Ag₆GaAl₅ (space group C2/m, No. 12)
functional: r2SCAN
interband ε2 (3 eV): 10
interband ε2 (5 eV): 3.6

YCu₂Zn₃ (space group P6/mmm, No. 191)
functional: r2SCAN
interband ε2 (3 eV): 8.8
interband ε2 (5 eV): 7.8

SrGaTeO₅ (space group C2/c, No. 15)
functional: r2SCAN
interband ε2 (3 eV): 0.14
interband ε2 (5 eV): 1.1

Ni5ZnTe (space group P4/mmm)
functional: r2SCAN
interband ε2 (3 eV): 9.4
interband ε2 (5 eV): 7.1

La₂RhZn₃Ga₄ (space group P4̄m2, No. 115)
functional: r2SCAN
interband ε2 (0.5 eV): 82
interband ε2 (0.75 eV): 37
interband ε2 (1 eV): 32
interband ε2 (1.25 eV): 27
interband ε2 (1.5 eV): 28
interband ε2 (2 eV): 20

Pd₅AlSn (space group P4/mmm, No. 123)
functional: r2SCAN
interband ε2 (3 eV): 9.4
interband ε2 (5 eV): 5.1

Y₂CoNiC (space group P4/mmm, No. 123)
functional: r2SCAN
interband ε2 (0.5 eV): 41
interband ε2 (0.75 eV): 35
interband ε2 (1 eV): 23
interband ε2 (1.25 eV): 22
interband ε2 (1.5 eV): 19
interband ε2 (2 eV): 14

ZrTi2AuC (space group P4/mmm)
functional: r2SCAN
interband ε2 (0.5 eV): 19
interband ε2 (0.75 eV): 18
interband ε2 (1 eV): 21
interband ε2 (1.25 eV): 21
interband ε2 (1.5 eV): 24
interband ε2 (2 eV): 21

Sc₂IrZn (space group P4/mmm, No. 123)
functional: r2SCAN
interband ε2 (3 eV): 9.0
interband ε2 (5 eV): 14

Sr₂PtCuN (space group P4/mmm, No. 123)
functional: r2SCAN
interband ε2 (0.5 eV): 12
interband ε2 (0.75 eV): 9.3
interband ε2 (1 eV): 9.1
interband ε2 (1.25 eV): 8.8
interband ε2 (1.5 eV): 8.9
interband ε2 (2 eV): 12

AgMnOTe (space group P4/nmm, No. 129)
functional: r2SCAN
interband ε2 (3 eV): 7.7
interband ε2 (5 eV): 6.4

La2Ir4GaP3 (space group P-4m2)
functional: r2SCAN
interband ε2 (0.5 eV): 35
interband ε2 (0.75 eV): 26
interband ε2 (1 eV): 21
interband ε2 (1.25 eV): 20
interband ε2 (1.5 eV): 20
interband ε2 (2 eV): 15

Ni₃Zn (space group I4/mmm, No. 139)
functional: r2SCAN
interband ε2 (0.5 eV): 48
interband ε2 (0.75 eV): 49
interband ε2 (1 eV): 44
interband ε2 (1.25 eV): 45
interband ε2 (1.5 eV): 34
interband ε2 (2 eV): 20

YTi₄Rh₅ (space group P4/mmm, No. 123)
functional: r2SCAN
interband ε2 (0.5 eV): 65
interband ε2 (0.75 eV): 59
interband ε2 (1 eV): 33
interband ε2 (1.25 eV): 22
interband ε2 (1.5 eV): 21
interband ε2 (2 eV): 16

NiAlSn (space group F4̄3m, No. 216)
functional: r2SCAN
interband ε2 (0.5 eV): 24
interband ε2 (0.75 eV): 5.2
interband ε2 (1 eV): 2.3
interband ε2 (1.25 eV): 1.8
interband ε2 (1.5 eV): 3.2
interband ε2 (2 eV): 6.6

Sc2GaAl2 (space group Amm2)
functional: r2SCAN
interband ε2 (0.5 eV): 38
interband ε2 (0.75 eV): 32
interband ε2 (1 eV): 25
interband ε2 (1.25 eV): 27
interband ε2 (1.5 eV): 25
interband ε2 (2 eV): 21

ZrZnAl₂ (space group P4/mmm, No. 123)
functional: r2SCAN
interband ε2 (3 eV): 17
interband ε2 (5 eV): 14

Mg3Ag3Zn2 (space group Immm)
functional: r2SCAN
interband ε2 (0.5 eV): 56
interband ε2 (0.75 eV): 21
interband ε2 (1 eV): 21
interband ε2 (1.25 eV): 17
interband ε2 (1.5 eV): 22
interband ε2 (2 eV): 19

Zr3GeN2 (space group P63/mmc)
functional: r2SCAN
interband ε2 (3 eV): 8.8
interband ε2 (5 eV): 5.1

YCoSi (space group P4/nmm, No. 129)
functional: r2SCAN
interband ε2 (3 eV): 8.9
interband ε2 (5 eV): 9.1

CuIn2Ga8 (space group P4/mmm)
functional: r2SCAN
interband ε2 (0.5 eV): 158
interband ε2 (0.75 eV): 129
interband ε2 (1 eV): 104
interband ε2 (1.25 eV): 59
interband ε2 (1.5 eV): 40
interband ε2 (2 eV): 21

Mg₃CuGa₃ (space group C2/m, No. 12)
functional: r2SCAN
interband ε2 (0.5 eV): 86
interband ε2 (0.75 eV): 49
interband ε2 (1 eV): 37
interband ε2 (1.25 eV): 28
interband ε2 (1.5 eV): 24
interband ε2 (2 eV): 21

LaCoC2 (space group P41)
functional: r2SCAN
interband ε2 (0.5 eV): 9.1
interband ε2 (0.75 eV): 13
interband ε2 (1 eV): 17
interband ε2 (1.25 eV): 15
interband ε2 (1.5 eV): 18
interband ε2 (2 eV): 20

Y₂Ir₁₂Si₇ (space group P3̄, No. 147)
functional: r2SCAN
interband ε2 (0.5 eV): 41
interband ε2 (0.75 eV): 30
interband ε2 (1 eV): 29
interband ε2 (1.25 eV): 32
interband ε2 (1.5 eV): 32
interband ε2 (2 eV): 23

ScCo₆Si₆ (space group P6/mmm, No. 191)
functional: r2SCAN
interband ε2 (0.5 eV): 62
interband ε2 (0.75 eV): 29
interband ε2 (1 eV): 22
interband ε2 (1.25 eV): 22
interband ε2 (1.5 eV): 28
interband ε2 (2 eV): 8.6

Ti₃Mn₂Ag (space group P4/mmm, No. 123)
functional: r2SCAN
interband ε2 (3 eV): 23
interband ε2 (5 eV): 8.4

YRu2P2 (space group I4/mmm)
functional: r2SCAN
interband ε2 (0.5 eV): 27
interband ε2 (0.75 eV): 23
interband ε2 (1 eV): 26
interband ε2 (1.25 eV): 20
interband ε2 (1.5 eV): 15
interband ε2 (2 eV): 14

AsTe₃ (space group R3̄m, No. 166)
functional: r2SCAN+rVV10
interband ε2 (3 eV): 1.4
interband ε2 (5 eV): 0.81

Ni10Ga6B (space group P-31m)
functional: r2SCAN
interband ε2 (3 eV): 9.9
interband ε2 (5 eV): 10

Sc2GaC (space group P63/mmc)
functional: r2SCAN
interband ε2 (3 eV): 7.0
interband ε2 (5 eV): 8.1

FeCo2CuN (space group P4/mmm)
functional: r2SCAN
interband ε2 (0.5 eV): 26
interband ε2 (0.75 eV): 31
interband ε2 (1 eV): 29
interband ε2 (1.25 eV): 23
interband ε2 (1.5 eV): 15
interband ε2 (2 eV): 16

HfPdSi (space group P6̄2m, No. 189)
functional: r2SCAN
interband ε2 (3 eV): 17
interband ε2 (5 eV): 10